Calculated properties

Task: estimate the PBEsol on HSE06 geometries result for Mg on Ga's site next to interstitial H in zinc-blende GaP (space group F-43m) (charge -1, spin 1/2, about Cs symmetry, nucleus: Mg with 1 H at 2.13 Å and 4 P at 2.44 to 2.49 Å, part of the defect, 3.92 Å from the atom with the most spin) (remark: this charge is never the stable one; the isotropic part lacks core polarization).
Answer: ²⁵Mg Fermi contact term a<sub>iso</sub> -6.14 MHz and b(²⁵Mg) = (A∥ − a)/2 -0.36 MHz

Task: estimate the r2SCAN+rVV10 result for a single Mn adatom on Ir(111) under 1.5% of biaxial compression.
Answer: distance to the closest Ir atom at the transition state for the easiest surface hop 2.46 Å, height above the topmost atom of the clean surface at the saddle point of the lowest-barrier hop 2.05 Å, Bader charge at the transition state for the most favourable hop 0.83 e and adatom spin moment magnitude (Hirshfeld) at the lowest-barrier hopping saddle point 4.51 μB

Q: What does r2SCAN+rVV10 give for the band of the rock of CH3 bonded to C (mixed with the C-C stretch of CH3 bonded to C; rock of CH3 bonded to N; the lower in wavenumber of 2 such; 3 modes per cell) at the reacting site after the step Si-H* + Hf(NEtMe)4 → Si-Hf(NEtMe)3* + HNEtMe on Si(100)-(2×1):H with one H bonded to each Si of every dimer (1.2 nm² surface cell) (remark: the product may have lower forms)?
A: The harmonic wavenumber of the lowest mode in the band is 1071 cm-1 and the harmonic wave number of the uppermost mode in the band is 1097 cm-1.

Task: estimate the HSE06 result for interstitial Pt (Pt<sub>i</sub>) in 4H-silicon carbide (4H polytype, charge +1, spin 1/2, about C1 symmetry, nucleus: C with 4 Si at 1.85 to 1.91 Å, 2.68 Å from the atom with the most spin).
Answer: ¹³C hyperfine A-tensor eigenvalue closest to zero 10.9 MHz, ¹³C hyperfine principal value A<sub>2</sub> (intermediate in magnitude) 11.1 MHz, largest-magnitude principal component of the carbon-13 HFC tensor 17.4 MHz and core-polarization contribution to the ¹³C isotropic hyperfine coupling constant -1.61 MHz

Q: What does ωB97X-D3(BJ) give for the product complex of the gas-phase ligand exchange InHF2 + SiH4 → InH2F + SiH3F (singlet)?
A: The entropy change from the isolated reactants at 298 K and 1 bar is -131.1 J/(mol K), the F–Si bond length (additional bond between the reactants) is 2.56 Å, the MBO(F–Si) for the additional bond between reactants 1 and 2 is 0.13 and the sum of Hirshfeld atomic charges Σq over the fragment from reactant 1 is -0.07 e.

Task: estimate the transition-state theory on RPBE//r2SCAN+rVV10 result for the etch step (*Ge)2(*GeH)Ge(CH3) + HF(g) → (*Ge)2GeF(CH3) + *GeH2 (HF breaking the Ge-Ge dimer bond) on Ge(100)-(2×1):H with one H per dimer atom (cell area 1.28 nm²) (remark: r2SCAN+rVV10 missed its lab check on barriers).
Answer: log10 of the forward rate per vacant site (s⁻¹) from the gas at a reactant partial pressure of 1 Torr and 25 °C -20.6, log10 of the forward rate per vacant site (s⁻¹) from the gas at a reactant partial pressure of 1 Torr and 250 °C -10.4 and log10 of the forward rate per vacant site (s⁻¹) from the gas at a reactant partial pressure of 1 Torr and 600 °C -4.9

Q: What does PBEsol on rescaled r2SCAN geometries give for an extra B atom in amorphous WN (in one cell, at the most stable site, with nearby atoms N 1.45, N 1.47, N 1.48, W 2.50, W 2.69, W 2.82, W 2.92 Å away, without zero-point energy) (remark: not checked against measurements; a most stable site has a host atom moved to another place, and a lower one may have been missed; a learned potential made the glass)?
A: The minimum solution energy over sites, per atom, relative to α-rhombohedral B is -1.76 eV.

Task: estimate the HSE06 ΔSCF result for a Si atom (bonded to 1 H at 1.50 Å, 1 O at 1.73 Å and 3 Si at 2.35 to 2.53 Å; bonded to the added H; 0.6 Å into the Si from the interface) at a regular Si-Si bond with added H (charge -1; 0.3 Å into the amorphous SiO2 from the interface) in a stack of SiO<sub>2</sub>-covered Si(001) (remark: atoms' shifts narrowly missed their lab check; one small model of the interface; the passivant doesn't stay bonded at the defect; the frozen core made Si's shifts 12% too large in test molecules).
Answer: Si 2p core-level shift relative to the mean binding energy inside defect-free Si -0.09 eV

Task: estimate the TASK result for Ga on Al's site near the interface of amorphous Al2O3 on amorphous InGa3Zn2O8 (5.1 Å into the amorphous Al2O3 from interface 1, at a site bonded to 6 O) (remark: one site in one model; one charge is only metastable; the glass itself may hold the carrier; the same calculation in HSE06 missed its lab check).
Answer: (+1/0) charge transition level above the VBM of amorphous InGa<sub>3</sub>Zn<sub>2</sub>O<sub>8</sub> -0.13 eV

Task: estimate the HSE06 result for the Mo-Ga pair (Mo<sub>In</sub>–Ga<sub>In</sub>) in bixbyite indium oxide (charge-state-specific ground-state geometry) (remark: the supercell may bias an open shell's anisotropy; its two charges lie on unlike sites or axes; not checked against measurements).
Answer: (+3/+2) charge transition level above the VBM at -1.5% hydrostatic volume change 1.563 eV, (+3/+2) charge transition level above the VBM at +1.5% hydrostatic volume change 1.711 eV, charge transition level ε(+3/+2) relative to the VBM at -2% biaxial strain in the (001) plane, most favorable defect orientation 1.478 eV, charge transition level ε(+3/+2) relative to the VBM at +2% biaxial strain in the (001) plane, most favorable defect orientation 1.690 eV, CTL (+3/+2) from the valence band edge at -1% strain, [110] uniaxial loading, most favourable orientation 1.634 eV and CTL (+3/+2) from the valence band edge at +1% strain, [110] uniaxial loading, most favourable orientation 1.664 eV

Task: estimate the PBE0-D3(BJ)//ωB97X-D3(BJ) result for the homogeneous gas-phase ligand metathesis Nb(CH<sub>3</sub>)<sub>3</sub>Cl<sub>2</sub> + SiH<sub>3</sub>N(CH<sub>3</sub>)<sub>2</sub> → Nb(N(CH<sub>3</sub>)<sub>2</sub>)(CH<sub>3</sub>)<sub>3</sub>Cl + SiH<sub>3</sub>Cl (remark: not checked against measurements).
Answer: heat of reaction ΔH at 298 K 17.6 kJ/mol

Q: What does PBE0-D3(BJ) on r2SCAN+rVV10 geometries give for one H2O molecule in non-crystalline Nb<sub>2</sub>O<sub>5</sub> (at one cell's bottleneck, in a ring of 5 Nb and 5 O atoms, centred 1.65 Å from the nearest atom of the undisturbed glass, closest contact H to O 2.17 Å) (remark: not checked against measurements; a learned potential made the glass; bonds of the glass change; for the intact gas, which may also react with the glass; one of the path's saddles is unconfirmed, so the barrier may be too low; a lower path may be missing)?
A: The permeation activation energy E<sub>P</sub> (maximum along the most favorable pathway through the glass, measured from the free gas) is 0.57 eV and the diffusion barrier (highest point on the lowest-barrier path through the glass, relative to the lowest-energy site) is 1.34 eV.